At the r²SCAN with semicore states level, an In atom (bonded to 5 O at 2.09 to 2.22 Å) in amorphous In-Ga-Zn oxide (In:Ga:Zn = 10:1:1) (defect-free, quenched sample 7) (remark: such values missed their lab check, which had only other elements; a learned potential made the glass) shows a ¹¹⁵In quadrupole coupling C_Q (eQV_zz/h) of -233 MHz.
At the LAK on r²SCAN geometries level, an In atom (bonded to 6 O; 3.33 Å from the defect) at an O vacancy holding two H (charge 0; as two H on metals; the missing O was bonded to 3 In and 1 Zn; nearest metals Zn at 1.9 Å, In at 2.1 Å, In at 2.2 Å, In at 2.8 Å and In at 3.0 Å) in amorphous oxide of In and Zn in the atomic ratio 1:1 (remark: such values missed their lab check, which had only other elements; a learned potential made the glass) shows a ¹¹⁵In quadrupole coupling C_Q (eQV_zz/h) of 234 MHz.
According to LAK on r²SCAN geometries, an In atom (bonded to 5 O at 2.03 to 2.34 Å) in non-crystalline In2O3 (defect-free, quenched sample 5) (remark: such values missed their lab check, which had only other elements; a learned potential made the glass) has a ¹¹⁵In quadrupole coupling C_Q (eQV_zz/h) of -257 MHz.
At the LAK on r²SCAN geometries level, an In atom (bonded to 7 O; 3.75 Å from the defect) at interstitial H (charge -1; as a hydroxyl; nearest metals Ga at 2.3 Å, In at 2.4 Å, In at 2.5 Å, In at 2.7 Å and In at 2.8 Å) in amorphous oxide of In and Ga in the atomic ratio 2:1 (remark: such values missed their lab check, which had only other elements; a learned potential made the glass; it may ionize in a larger cell; metals trap two of the electrons, and in HSE06 such forms are almost never as stable as charge +1) shows a ¹¹⁵In quadrupole coupling C_Q (eQV_zz/h) of -187 MHz.